First-principles data

Calculations on an O atom (neighbours Ga at 1.91 Å (which has 5 O), In at 2.07 Å (5 O), In at 2.12 Å (5 O); 2.42 Å from the defect) at an O vacancy (charge +2; the missing O was bonded to 3 In and 1 Zn; nearest metals In at 2.2 Å, In at 2.3 Å, In at 2.6 Å, Zn at 2.7 Å and Ga at 3.1 Å) in a-InGaZnO4 obtained at a quenching rate of 3 K ps⁻¹ with LAK with a full core hole on r2SCAN geometries (remark: such values missed their lab check; a learned potential made the glass) yield a shift of the onset of the O K-edge absorption (relative to the same atom without the defect) of -0.23 eV and a shift of the centroid of the O K-edge absorption (relative to the same atom without the defect) of -0.25 eV.
Calculations on an O atom (bonded to 1 In, 1 Ga and 1 Zn; 3.43 Å from the defect) at an O vacancy with one H 2.0 Å away (charge -1; as H on metal; the missing O was bonded to 1 In and 2 Ga; the metals nearest to the vacant site are In at 1.5 Å, Ga at 2.0 Å, Ga at 2.6 Å, Zn at 3.3 Å and Ga at 3.4 Å) in amorphous In-Ga-Zn oxide (In:Ga:Zn = 2:3:1) with DFT (r2SCAN) (remark: such values missed their lab check; a learned potential made the glass; it may ionize in a larger cell; metals trap two of the electrons, and in HSE06 such forms are almost never as stable as charge +1) yield a quadrupole coupling C_Q of ¹⁷O of 5.37 MHz and a field-gradient asymmetry η of 0.25.
With harmonic transition-state theory on optB88-vdW//rev-vdW-DF2, we obtain for the HCOOH* → HCOO* + H* step on the (10-15) facet of Ru precovered with 1.2 DMBD per nm² (1.69 nm² cell, dmbd: 2,3-dimethylbutadiene) (remark: the same calculation in rev-vdW-DF2 missed its lab check on clean surfaces' barriers) a log10 of the backward rate constant in s⁻¹ (300 °C, per site at unit coverages) of -1.6.
With PBEsol on HSE06 geometries, we obtain for an iridium-on-germanium substitution (Ir_Ge) in rutile germanium(IV) oxide [P4_2/mnm, tetragonal] (charge 0, spin 1/2, about D2h symmetry, nucleus: O with 2 Ge at 1.88 Å and 1 Ir at 1.94 Å, 1.94 Å from the atom with the most spin, mean of 2 alike) an isotropic ¹⁷O hyperfine coupling a of -3.01 MHz, an axial ¹⁷O hyperfine coupling b (A∥ = a + 2b) of -15.5 MHz, a quadrupole coupling eQVzz/h of ¹⁷O of 6.58 MHz and a net spin on the atom (in its Voronoi cell) of 0.099 electrons.
With DFT (r2SCAN), we obtain for an In atom (bonded to 5 O; to 6 O without the defect; 3.99 Å from the defect) at interstitial H (charge -1; as H on metal; nearest metals Ga at 1.6 Å, In at 1.9 Å, Ga at 2.9 Å, Ga at 3.3 Å and In at 3.6 Å) in amorphous InGaO_x (In/Ga = 1/2) (remark: such values missed their lab check, which had only other elements; a learned potential made the glass; usually not the lowest form at this charge) a quadrupole coupling C_Q of ¹¹⁵In of 162 MHz and a field-gradient asymmetry η of 0.58.
With r2SCAN+rVV10, we obtain for one Se atom on free-standing monolayer 1H-WS2 with two S vacancies, one in each face and as close as they can be (remark: r2SCAN+rVV10 missed the one such barrier measured; bonds of the sheet break open) an energy relative to the free atom (at the transition state for passing through) of -0.73 eV and an energy relative to an adatom on the pristine sheet (at the transition state for passing through) of 0.62 eV.
With DFT (r2SCAN), we obtain for an O atom (bonded to 2 Ga and 1 Zn; 3.42 Å from the defect) at an O vacancy (charge +2; the missing O was bonded to 2 Ga and 1 Zn; nearest metals Ga at 3.0 Å, Zn at 3.0 Å, Ga at 3.0 Å, Ga at 3.0 Å and Ga at 3.7 Å) in amorphous GaZnO_x (Ga/Zn = 1/1) (remark: such values missed their lab check; a learned potential made the glass; includes a lasting rearrangement of the glass) a quadrupole coupling C_Q of ¹⁷O of 6.57 MHz and a field-gradient asymmetry η of 0.38.
With LAK with a full core hole on r2SCAN geometries, we obtain for an O atom (neighbours Zn at 1.90 Å (which has 4 O), Zn at 1.94 Å (4 O), Zn at 1.95 Å (4 O), Zn at 1.99 Å (4 O)) in amorphous Ga-Zn oxide (Ga:Zn = 1:5) (defect-free, quenched sample 7, 1 eV broadening, energy scale calibrated to ZnO's measured peak) (remark: not checked against measurements; a learned potential made the glass) a peak cross-section of the O K-edge absorption (1st of 3 peaks) of 0.73 Mb, a peak cross-section of the O K-edge absorption (2nd of 3 peaks) of 1.00 Mb and a peak cross-section of the O K-edge absorption (3rd of 3 peaks) of 0.45 Mb.